Q: What does PBEsol on r2SCAN geometries give for interstitial O (1.4 Å outside the electrode's outer plane; nearest its centre are O at 0.0 Å, W at 2.1 Å and W at 2.1 Å) in a stack of amorphous Al2O3 between W(110) electrodes with 6.2 more O per nm² (remark: atoms' shifts narrowly missed their lab check; one small model of the interface; the stack has a lower, rebuilt form)?
A: The defect-induced O 1s BE shift without final-state effects (one atom 2.8 Å from the defect center, higher signed value of the 2 site types there) is -0.01 eV, the initial-state ΔBE(O 1s) due to the defect (single atom, lower ΔBE of 2 site types 2.9 Å from defect center) is -0.24 eV, the defect-induced O 1s BE shift without final-state effects (one atom 2.9 Å from the defect center, higher signed value of the 2 site types there) is -0.06 eV, the defect-induced initial-state ΔE_B(O 1s) for one atom at a distance of 3.0 Å from the defect center is -0.24 eV, the defect-induced initial-state ΔE_B(W 4f) for one atom at a distance of 3.3 Å from the defect center is -0.01 eV and the initial-state ΔBE(Al 2p) due to the defect (single atom, lower ΔBE of 2 site types 3.4 Å from defect center) is -0.24 eV.